Computed values

formula; symmetry; system; method; remark; result
orthorhombic InGaAlSb3 (indium gallium aluminum antimonide); No. 44; biaxial ε_∥ = -1%, (100) plane; DFT-PBEsol; -; "energy relative to the unstrained structure 1.931 meV/atom; half-trace of the in-plane stress tensor (compression negative) -1.014 GPa"
orthorhombic TiSiO4; No. 65; uniaxially strained by -2.25% along [100]; MACE-MPA-0+D3(BJ) (machine-learned potential); -; "energy relative to the unstrained structure 6.460 meV/atom; stress along the uniaxial loading direction (positive for tension) -10.22 GPa"
zincblende InAs; -; +2% uniaxial deformation along [001], cell otherwise fixed; PET-OMAD-S (machine-learned potential); -; "energy relative to the unstrained structure 2.653 meV/atom; stress along the uniaxial loading direction (positive for tension) 1.464 GPa"
Sr2AlTaO6; P4/mmm; +0.5% biaxial strain in the (001) plane; SevenNet-l3i5 (machine-learned potential); -; "energy relative to the unstrained structure 0.668 meV/atom; half-trace of the in-plane stress tensor (compression negative) 1.716 GPa"
tetragonal perovskite BaTiO3; -; biaxial ε_∥ = +1%, (110) plane; DFT-PBE; -; "energy relative to the unstrained structure 1.687 meV/atom; half-trace of the in-plane stress tensor (compression negative) 2.223 GPa"
monoclinic Ta2O5 (tantalum oxide); No. 8; +4.5% [100]/[010] shear strain; MACE-MPA-0 (machine-learned potential); -; "energy relative to the unstrained structure 2.438 meV/atom; shear stress component 1.627 GPa"
layered LiNiO2; R-3m; +1.6% biaxial strain in the (0001) plane; PET-OMat-S (machine-learned potential); -; "energy relative to the unstrained structure 3.834 meV/atom; half-trace of the in-plane stress tensor (compression negative) 4.275 GPa"
monoclinic GeSi2N4; No. 11; biaxial ε_∥ = -1%, (001) plane; PET-OMAD-S (machine-learned potential); -; "energy relative to the unstrained structure 2.756 meV/atom; half-trace of the in-plane stress tensor (compression negative) -4.064 GPa"
In2GaAlO6; P-6m2; +2% biaxial strain in the (0001) plane; DFT-r2SCAN; -; "energy relative to the unstrained structure 8.512 meV/atom; half-trace of the in-plane stress tensor (compression negative) 5.950 GPa"
monoclinic Au5Ag intermetallic; No. 10; biaxial ε_∥ = +2.4%, (001) plane; PET-OMAD-S (machine-learned potential); -; "energy relative to the unstrained structure 7.934 meV/atom; half-trace of the in-plane stress tensor (compression negative) 3.035 GPa"
V5B2Si T2 phase; -; uniaxially strained by +1.2% along [100]; PET-OMat-S (machine-learned potential); -; "energy relative to the unstrained structure 2.016 meV/atom; stress along the uniaxial loading direction (positive for tension) 4.865 GPa"
CdHgSSe; R3m; +0.8% uniaxial strain along [0001]; LAK; -; "energy relative to the unstrained structure 0.342 meV/atom; stress along the uniaxial loading direction (positive for tension) 0.525 GPa"
rutile SnO2; No. 136; biaxial ε_∥ = +2.4%, (001) plane; LAK; -; "energy relative to the unstrained structure 12.99 meV/atom; half-trace of the in-plane stress tensor (compression negative) 7.123 GPa"
tetragonal ZnO (zinc oxide); No. 136; biaxial ε_∥ = +1%, (001) plane; PW91; -; "energy relative to the unstrained structure 0.701 meV/atom; half-trace of the in-plane stress tensor (compression negative) 1.069 GPa"
FeIr3Sn4; R3; +0.8% biaxial strain in the (0001) plane; MACE-MPA-0 (machine-learned potential); not the ground state; "energy relative to the unstrained structure 0.211 meV/atom; half-trace of the in-plane stress tensor (compression negative) 0.237 GPa"
rhombohedral In4GaP3As2; No. 160; biaxial ε_∥ = +2.4%, (0001) plane; GFN1-xTB (tight binding); -; "energy relative to the unstrained structure 9.424 meV/atom; half-trace of the in-plane stress tensor (compression negative) 2.356 GPa"